{"formula": "MgPd12Sc3", "sg": "P4/mmm, No. 123", "case": "neutral Pd vacancy (site 5 of 5), calculated in a cell of 32 atoms", "xc": "DFT (r2SCAN)", "mean outward shift of the defect site's first shell of neighbours [Å]": -0.033, "largest shift of a host atom [Å]": 0.066}
{"formula": "Ti2CoNi", "sg": "Amm2", "xc": "SevenNet-0 (machine-learned potential)", "volume [Å³/atom]": 13.5}